Relaxed structures from a DFT study of interstitial Li at the As core of the 30° Shockley partial in GaAs (F-43m)

They can include metastable forms and reference structures, such as a clean host or a free molecule. Learned potentials proposed many of the starting structures, and made any amorphous part.

The defect in the dipole's cell (As288Ga288Li, charge -2, net moment 1 μB), relaxed in r2SCAN:
577
Lattice="21.4436 -19.6645 0.9696 20.3312 19.6645 -0.8532 0 0 16.0337" pbc="T T T"
As 12.497 9.406 -0.36
Ga 28.732 10.246 -0.289
As 17.195 6.129 -0.186
As 24.157 6.127 -0.152
Ga 19.514 6.94 -0.152
Ga 26.462 6.947 -0.206
As 19.492 9.395 -0.163
As 26.434 9.398 -0.209
Ga 14.83 10.215 -0.234
Ga 21.809 10.212 -0.157
As 14.855 12.676 -0.204
Ga 24.128 13.492 -0.151
Ga 17.249 3.673 -0.122
Ga 24.22 3.674 -0.1
As 21.815 12.666 -0.12
Ga 17.187 13.487 -0.129
As 24.16 15.943 -0.073
Ga 15.111 0.4 0.028
As 17.247 15.941 -0.042
Ga 19.579 16.775 -0.012
As 12.841 -0.439 0.09
Ga 26.861 -2.859 0.236
Ga 12.952 -2.884 0.251
As 29.296 -6.938 0.402
Ga 10.709 -6.195 0.429
As 10.691 -3.77 0.399
As 31.643 -3.585 0.394
Ga 31.624 -6.068 0.495
As 8.396 -6.987 0.594
Ga 6.137 -2.881 0.729
Ga 33.999 -2.807 0.862
As 6.243 -0.422 0.932
Ga 3.981 0.417 0.951
As 41.192 -0.427 1.118
Ga 38.915 0.412 1.171
As 4.237 2.873 1.213
As 34.16 -0.365 1.281
Ga 6.609 3.658 1.297
As 6.648 6.128 1.386
Ga 34.491 3.747 1.508
As 34.531 6.188 1.536
Ga 8.991 6.921 1.554
Ga 11.33 10.253 1.617
As 11.413 2.796 1.688
As 32.191 2.997 1.675
As 13.687 6.123 1.72
Ga 29.912 7.006 1.67
As 29.895 9.444 1.691
Ga 13.725 3.658 1.793
Ga 27.68 3.684 1.849
As 27.625 6.14 1.79
Ga 16.013 6.94 1.803
As 16.002 9.4 1.784
As 22.965 9.39 1.844
Ga 18.327 10.213 1.838
Ga 25.274 10.208 1.805
As 25.265 12.654 1.838
As 9.437 -0.59 1.879
As 18.434 2.856 1.903
As 25.384 2.858 1.909
Ga 20.743 3.67 1.916
As 20.682 6.123 1.86
Ga 22.994 6.939 1.852
As 18.344 12.67 1.876
Ga 20.666 13.49 1.895
As 23.222 -0.421 2.045
As 30.042 -0.408 1.953
Ga 18.564 0.404 2.044
Ga 25.52 0.404 2.008
As 20.716 15.945 1.98
Ga 23.038 16.781 1.958
As 16.268 -0.417 2.063
Ga 11.636 0.356 2.065
As 18.728 -16.789 2.213
Ga 21.045 -15.961 2.184
As 21.046 -3.687 2.185
Ga 16.397 -2.869 2.195
Ga 23.357 -2.872 2.189
As 21.111 -13.504 2.256
Ga 16.504 -12.669 2.311
Ga 23.434 -12.687 2.271
As 16.507 -10.219 2.33
As 23.455 -10.23 2.293
Ga 18.817 -9.406 2.289
Ga 25.781 -9.42 2.34
As 18.794 -6.954 2.267
As 25.771 -6.961 2.308
Ga 14.156 -6.146 2.329
Ga 21.105 -6.14 2.255
As 14.105 -3.697 2.264
As 28.053 -3.68 2.283
Ga 30.372 -2.821 2.32
Ga 11.875 -9.415 2.441
As 11.854 -6.97 2.44
Ga 28.096 -6.137 2.379
Ga 9.523 -2.956 2.388
Ga 32.168 0.656 2.375
As 30.453 -10.262 2.485
As 32.794 -6.934 2.536
Ga 7.237 -6.193 2.621
As 7.242 -3.762 2.695
Ga 35.135 -6.15 2.758
As 35.189 -3.692 2.845
Ga 37.546 -2.891 2.942
As 2.842 -0.418 2.958
Ga 0.559 0.415 3.03
Ga 7.499 0.385 2.953
As 37.78 -0.438 3.158
Ga 35.502 0.364 3.251
As 7.785 2.829 3.321
As 35.618 2.852 3.461
Ga 10.163 3.587 3.613
As 10.165 6.075 3.598
Ga 33.38 7.005 3.553
As 12.497 9.407 3.649
Ga 31.086 3.853 3.689
As 31.053 6.268 3.678
Ga 12.493 6.929 3.698
Ga 28.741 10.23 3.721
As 14.933 2.856 3.839
As 28.843 2.864 3.84
As 17.194 6.127 3.823
Ga 26.467 6.953 3.8
As 19.493 9.395 3.845
As 26.435 9.402 3.799
Ga 14.828 10.221 3.776
As 14.849 12.684 3.806
As 21.917 2.853 3.93
Ga 17.253 3.672 3.888
Ga 24.219 3.672 3.907
As 24.162 6.126 3.854
Ga 19.513 6.939 3.857
Ga 21.81 10.213 3.852
As 21.819 12.667 3.889
Ga 17.183 13.49 3.883
Ga 24.134 13.49 3.862
As 24.173 15.944 3.939
As 19.756 -0.417 4.05
Ga 22.052 0.401 4.035
Ga 28.914 0.383 3.977
As 17.239 15.945 3.977
Ga 19.571 16.777 4
As 12.81 -0.432 4.131
As 26.631 -0.422 4.053
Ga 15.111 0.411 4.06
As 22.191 -16.786 4.179
Ga 17.581 -15.966 4.234
Ga 24.529 -15.964 4.192
As 17.573 -3.688 4.2
As 24.535 -3.695 4.217
Ga 19.873 -2.868 4.175
As 17.645 -13.507 4.298
As 24.593 -13.504 4.276
Ga 19.957 -12.687 4.268
Ga 26.93 -12.699 4.347
As 19.972 -10.23 4.29
Ga 15.35 -9.405 4.341
Ga 22.289 -9.415 4.293
As 15.326 -6.959 4.322
As 22.272 -6.959 4.268
Ga 17.63 -6.139 4.268
Ga 24.591 -6.149 4.296
Ga 12.952 -2.893 4.276
Ga 26.85 -2.867 4.252
As 13.045 -10.222 4.421
As 26.956 -10.232 4.359
As 29.3 -6.937 4.41
As 31.657 -3.584 4.399
Li 9.993 -0.988 4.366
Ga 29.29 -9.413 4.463
Ga 10.687 -6.179 4.464
Ga 31.629 -6.068 4.501
As 10.652 -3.718 4.46
As 8.387 -6.992 4.609
Ga 6.158 -2.894 4.747
Ga 34.037 -2.846 4.855
As 6.304 -0.434 4.929
Ga 32.25 0.653 4.86
Ga 4.023 0.416 4.968
As 41.163 -0.423 5.135
Ga 38.874 0.412 5.206
As 4.244 2.873 5.223
As 34.369 -0.432 5.278
Ga 6.605 3.671 5.311
As 6.648 6.135 5.393
Ga 34.511 3.753 5.48
As 34.538 6.193 5.532
As 32.228 2.977 5.637
Ga 8.992 6.922 5.569
Ga 11.329 10.253 5.626
As 11.408 2.814 5.705
As 13.686 6.123 5.732
Ga 29.907 7.012 5.711
As 29.894 9.447 5.717
Ga 13.734 3.66 5.813
Ga 27.672 3.687 5.827
As 27.621 6.142 5.799
Ga 16.014 6.94 5.812
As 16.002 9.399 5.79
Ga 18.328 10.211 5.846
Ga 25.276 10.207 5.817
As 30.24 -0.35 5.948
As 18.44 2.857 5.912
As 25.378 2.857 5.917
Ga 20.749 3.671 5.925
As 20.685 6.124 5.868
Ga 22.996 6.939 5.858
As 22.966 9.39 5.852
As 18.346 12.666 5.882
As 25.266 12.654 5.854
Ga 20.667 13.489 5.902
Ga 18.593 0.405 6.038
Ga 25.484 0.403 6.041
As 20.72 15.943 5.983
Ga 23.04 16.781 5.967
As 16.306 -0.421 6.06
As 23.198 -0.424 6.064
As 18.72 -16.788 6.224
Ga 21.042 -15.962 6.195
As 21.043 -3.689 6.193
Ga 16.409 -2.874 6.197
Ga 23.352 -2.874 6.199
Ga 11.673 0.408 6.179
As 21.109 -13.504 6.266
Ga 16.509 -12.666 6.314
Ga 23.434 -12.686 6.28
As 16.509 -10.218 6.336
As 23.457 -10.227 6.302
Ga 18.817 -9.406 6.297
As 18.793 -6.954 6.275
As 25.779 -6.954 6.317
Ga 14.165 -6.157 6.333
Ga 21.103 -6.141 6.263
As 14.12 -3.708 6.272
As 28.075 -3.661 6.288
Ga 30.4 -2.784 6.319
Ga 11.882 -9.437 6.438
Ga 25.785 -9.415 6.352
As 11.87 -7 6.434
Ga 28.107 -6.124 6.386
As 30.453 -10.262 6.495
As 32.79 -6.933 6.547
Ga 7.239 -6.193 6.645
Ga 9.538 -2.992 6.581
As 7.237 -3.76 6.73
Ga 35.13 -6.148 6.777
As 35.174 -3.688 6.879
Ga 37.525 -2.878 6.959
As 9.599 -0.598 6.993
As 2.849 -0.419 6.954
Ga 0.572 0.416 7.019
Ga 7.403 0.395 6.989
As 37.698 -0.418 7.2
Ga 35.407 0.446 7.332
As 7.772 2.831 7.328
As 35.599 2.904 7.479
Ga 10.16 3.579 7.646
As 10.161 6.07 7.61
Ga 33.38 6.983 7.558
Ga 31.085 3.73 7.675
As 31.073 6.18 7.677
Ga 12.489 6.928 7.71
As 12.495 9.405 7.658
Ga 28.731 10.24 7.733
As 14.948 2.848 7.849
As 28.813 2.885 7.839
As 17.198 6.131 7.832
Ga 26.462 6.944 7.812
As 26.434 9.394 7.81
Ga 14.829 10.214 7.784
As 14.854 12.675 7.812
Ga 28.996 0.441 7.912
As 21.919 2.852 7.941
Ga 17.258 3.676 7.896
Ga 24.221 3.674 7.917
As 24.157 6.126 7.864
Ga 19.517 6.942 7.865
As 19.493 9.396 7.854
Ga 21.81 10.213 7.862
As 21.815 12.667 7.899
Ga 17.186 13.486 7.887
Ga 24.128 13.492 7.875
As 26.697 -0.41 8.031
As 17.246 15.941 7.973
As 24.161 15.943 7.953
Ga 19.577 16.775 8.003
As 12.92 -0.442 8.135
As 19.748 -0.418 8.065
Ga 15.178 0.4 8.064
Ga 22.04 0.4 8.053
As 22.195 -16.786 8.186
Ga 17.581 -15.959 8.248
Ga 24.532 -15.964 8.206
As 17.573 -3.69 8.21
As 24.542 -3.687 8.223
Ga 19.872 -2.87 8.184
As 17.642 -13.501 8.308
As 24.594 -13.505 8.284
Ga 19.956 -12.684 8.277
As 19.973 -10.227 8.299
Ga 15.346 -9.415 8.35
Ga 22.29 -9.412 8.301
As 15.324 -6.966 8.333
As 22.274 -6.956 8.276
Ga 17.627 -6.142 8.277
Ga 24.595 -6.143 8.303
Ga 12.964 -2.902 8.281
Ga 26.86 -2.859 8.252
Ga 26.932 -12.705 8.363
As 13.042 -10.24 8.429
As 26.956 -10.237 8.371
As 29.296 -6.938 8.42
As 31.642 -3.585 8.411
Ga 29.288 -9.414 8.473
Ga 10.732 -6.26 8.478
Ga 31.624 -6.067 8.512
As 10.729 -3.852 8.495
As 8.399 -6.994 8.623
Ga 6.135 -2.869 8.771
Ga 33.999 -2.806 8.878
As 6.232 -0.414 8.977
Ga 3.971 0.412 8.995
As 41.189 -0.426 9.123
Ga 38.913 0.413 9.18
As 4.234 2.87 9.239
As 34.16 -0.364 9.296
Ga 6.607 3.647 9.338
As 6.648 6.119 9.41
Ga 34.491 3.748 9.523
As 34.53 6.189 9.552
Ga 8.99 6.919 9.581
Ga 11.329 10.252 9.635
As 11.419 2.787 9.712
As 32.19 2.996 9.692
As 13.688 6.121 9.739
Ga 29.911 7 9.688
As 29.898 9.435 9.71
Ga 13.731 3.656 9.815
As 27.624 6.136 9.807
Ga 16.013 6.94 9.821
As 16.001 9.399 9.801
Ga 25.276 10.21 9.824
As 18.442 2.857 9.921
As 25.383 2.856 9.926
Ga 20.748 3.673 9.933
Ga 27.68 3.681 9.866
As 20.685 6.125 9.877
Ga 22.996 6.94 9.869
As 22.966 9.391 9.861
Ga 18.326 10.212 9.856
As 18.34 12.668 9.893
As 25.27 12.656 9.86
Ga 20.662 13.489 9.913
As 9.505 -0.625 10.018
As 30.041 -0.408 9.97
Ga 25.519 0.403 10.025
As 20.707 15.943 9.996
Ga 23.026 16.779 9.979
As 16.321 -0.421 10.087
As 23.221 -0.42 10.063
Ga 11.699 0.351 10.107
Ga 18.6 0.407 10.062
As 18.727 -16.788 10.229
Ga 21.044 -15.96 10.202
As 21.046 -3.686 10.202
Ga 16.414 -2.873 10.21
Ga 23.356 -2.872 10.206
As 21.11 -13.503 10.273
Ga 16.503 -12.669 10.328
Ga 23.433 -12.687 10.289
As 16.506 -10.22 10.347
As 23.454 -10.229 10.31
Ga 18.815 -9.406 10.305
As 18.793 -6.954 10.284
As 25.77 -6.962 10.327
Ga 14.167 -6.158 10.344
Ga 21.104 -6.14 10.271
As 14.128 -3.709 10.283
As 28.052 -3.68 10.3
Ga 30.372 -2.821 10.337
Ga 25.781 -9.421 10.361
Ga 28.095 -6.137 10.396
Ga 32.168 0.656 10.393
As 30.452 -10.264 10.504
Ga 11.891 -9.46 10.459
As 11.886 -7.034 10.465
Ga 9.566 -2.986 10.492
As 32.793 -6.934 10.552
Ga 7.242 -6.181 10.65
As 7.254 -3.75 10.728
Ga 35.134 -6.15 10.775
As 35.188 -3.692 10.861
Ga 37.544 -2.891 10.958
As 2.804 -0.421 10.976
Ga 7.515 0.343 11.042
Ga 0.533 0.418 11.043
As 37.78 -0.437 11.17
Ga 35.502 0.365 11.266
As 7.802 2.803 11.347
As 35.616 2.854 11.478
As 10.167 6.065 11.615
Ga 33.383 6.995 11.577
Ga 10.176 3.57 11.652
Ga 31.085 3.851 11.706
As 31.053 6.265 11.696
Ga 12.491 6.928 11.715
As 12.496 9.406 11.665
Ga 28.74 10.231 11.736
As 17.196 6.128 11.84
Ga 26.466 6.952 11.818
As 26.436 9.399 11.816
Ga 14.827 10.22 11.793
As 14.848 12.684 11.823
As 14.941 2.849 11.855
As 21.918 2.853 11.949
As 28.843 2.863 11.858
Ga 17.253 3.673 11.904
Ga 24.219 3.672 11.925
As 24.161 6.125 11.871
Ga 19.514 6.94 11.873
As 19.493 9.394 11.862
Ga 21.809 10.212 11.869
As 21.815 12.665 11.905
Ga 17.18 13.489 11.9
Ga 24.128 13.491 11.878
Ga 28.913 0.382 11.995
As 17.234 15.945 11.994
As 24.165 15.941 11.954
Ga 19.565 16.777 12.017
As 12.863 -0.438 12.136
As 19.762 -0.416 12.078
As 26.629 -0.422 12.072
Ga 15.13 0.397 12.059
Ga 22.056 0.401 12.058
As 22.186 -16.785 12.197
Ga 24.526 -15.962 12.217
As 17.577 -3.688 12.223
As 24.533 -3.694 12.235
Ga 19.876 -2.868 12.195
Ga 17.579 -15.965 12.251
As 17.643 -13.506 12.316
As 24.591 -13.503 12.294
Ga 19.955 -12.686 12.285
As 19.97 -10.228 12.308
Ga 22.287 -9.414 12.31
As 15.329 -6.96 12.345
As 22.269 -6.958 12.286
Ga 17.631 -6.139 12.289
Ga 24.589 -6.148 12.314
Ga 12.951 -2.891 12.276
Ga 26.849 -2.867 12.269
Ga 26.932 -12.708 12.373
As 26.957 -10.238 12.379
Ga 15.351 -9.406 12.361
As 29.299 -6.937 12.427
As 31.657 -3.584 12.416
As 13.051 -10.236 12.451
Ga 29.289 -9.414 12.481
Ga 10.72 -6.213 12.467
Ga 31.629 -6.068 12.518
As 10.701 -3.794 12.477
As 8.403 -6.997 12.624
Ga 6.141 -2.872 12.767
Ga 34.038 -2.846 12.872
Ga 32.251 0.652 12.877
As 6.235 -0.424 12.988
Ga 3.98 0.411 12.982
As 41.152 -0.423 13.153
Ga 38.867 0.412 13.224
As 4.24 2.868 13.242
As 34.371 -0.431 13.295
Ga 6.618 3.635 13.34
As 6.652 6.112 13.414
Ga 34.512 3.753 13.502
As 34.539 6.192 13.559
Ga 8.992 6.916 13.583
Ga 11.328 10.252 13.642
As 11.418 2.78 13.721
As 32.228 2.976 13.655
As 13.688 6.12 13.745
Ga 29.907 7.012 13.728
As 29.895 9.445 13.732
As 9.425 -0.579 13.776
Ga 13.723 3.654 13.82
Ga 27.672 3.687 13.845
As 27.621 6.142 13.816
Ga 16.011 6.939 13.827
As 16.002 9.398 13.807
Ga 25.277 10.212 13.831
As 18.438 2.857 13.929
As 25.377 2.857 13.935
Ga 20.746 3.671 13.942
As 20.685 6.124 13.885
Ga 22.996 6.94 13.875
As 22.967 9.392 13.868
Ga 18.327 10.21 13.863
As 18.344 12.665 13.898
As 25.272 12.659 13.865
Ga 20.664 13.488 13.918
As 30.241 -0.351 13.965
As 20.713 15.941 14
Ga 23.031 16.78 13.978
As 16.298 -0.418 14.083
As 23.197 -0.423 14.087
Ga 11.607 0.326 14.108
Ga 18.585 0.405 14.064
Ga 25.484 0.403 14.061
As 18.717 -16.788 14.241
Ga 21.037 -15.961 14.212
As 21.042 -3.688 14.215
Ga 16.405 -2.87 14.216
Ga 23.351 -2.874 14.218
As 21.107 -13.503 14.282
Ga 16.508 -12.665 14.334
Ga 23.432 -12.685 14.297
As 23.456 -10.226 14.318
Ga 18.816 -9.405 14.316
As 18.792 -6.953 14.297
As 25.779 -6.953 14.333
Ga 21.102 -6.14 14.283
As 14.118 -3.701 14.285
As 28.075 -3.661 14.305
Ga 30.4 -2.784 14.336
As 16.508 -10.217 14.358
Ga 25.784 -9.415 14.367
Ga 14.162 -6.149 14.352
Ga 28.106 -6.124 14.402
As 30.452 -10.266 14.511
Ga 11.885 -9.44 14.466
As 11.874 -7.008 14.459
Ga 9.539 -2.876 14.465
As 32.79 -6.934 14.563
Ga 7.244 -6.175 14.647
As 7.258 -3.744 14.728
Ga 35.13 -6.148 14.794
As 35.173 -3.689 14.897
Ga 37.525 -2.879 14.978
As 2.822 -0.421 14.972
Ga 7.578 0.33 15.035
Ga 0.554 0.417 15.041
As 37.7 -0.419 15.222
Ga 35.408 0.444 15.352
As 7.798 2.801 15.36
As 35.6 2.902 15.499
Ga 10.165 3.58 15.642
As 10.167 6.071 15.622
Ga 33.378 6.99 15.584
Ga 31.086 3.732 15.693
As 31.073 6.182 15.695
Ga 12.491 6.93 15.721
Ga 28.998 0.442 15.929
As 14.937 2.851 15.86
As 28.814 2.886 15.856
As 26.699 -0.41 16.049
As 21.917 2.853 15.959
As 19.738 -0.417 16.09
Ga 22.032 0.4 16.075
As 22.191 -16.785 16.201
Ga 24.529 -15.962 16.215
As 17.566 -3.687 16.232
As 24.543 -3.687 16.241
Ga 19.867 -2.869 16.205
Ga 17.581 -15.959 16.266
As 17.643 -13.501 16.326
As 24.593 -13.503 16.299
Ga 19.956 -12.684 16.295
As 19.974 -10.227 16.316
Ga 22.291 -9.412 16.318
As 22.275 -6.956 16.293
Ga 17.623 -6.139 16.298
Ga 24.595 -6.143 16.32
Ga 26.933 -12.705 16.371
As 26.956 -10.237 16.384
Ga 15.344 -9.408 16.371
As 15.319 -6.959 16.354
As 13.039 -10.231 16.46
Ga 29.288 -9.415 16.487
